Simulation summary

Ge3 Te5 Y8 in R-3m; r2SCAN+rVV10; interband part of Im ε(ω) at a photon energy of 3 eV: 7.4; interband part of Im ε(ω) at a photon energy of 5 eV: 10
Ag1 F6 Se1 in P312; r²SCAN; interband part of Im ε(ω) at a photon energy of 3 eV: 0.00; interband part of Im ε(ω) at a photon energy of 5 eV: 1.2
Ba3 Sb4 Tl4 in Immm; r2SCAN+rVV10; interband part of Im ε(ω) at a photon energy of 3 eV: 16; interband part of Im ε(ω) at a photon energy of 5 eV: 6.1
Ca3 S8 Sc3 Zn1 in R-3m; r²SCAN; interband part of Im ε(ω) at a photon energy of 3 eV: 1.7; interband part of Im ε(ω) at a photon energy of 5 eV: 5.7